{"formula": "(101)-oriented α-cristobalite SiO2 with 4.9 × 10¹⁴ surface F atoms/cm²", "case": "N atom (bonded to 2 C and Sn; one of 3 alike) of intact adsorbed Sn(NMe2)4, adsorbate coverage of 0.61 per nm²", "xc": "r²SCAN+rVV10", "N–C bond length [Å]": 1.46, "N–Sn bond length [Å]": 2.04, "z − z(top heavy atom of the adsorbate-free surface) [Å]": 1.6}
{"formula": "3C-carborundum", "sg": "F-43m", "case": "nitrogen in an interstitial position, 3C, Q = 0 e, C2v geometry", "xc": "r2SCAN meta-GGA", "N–C bond length at the defect [Å]": 1.388, "total magnetic moment (spin contribution) [μ_B]": 1}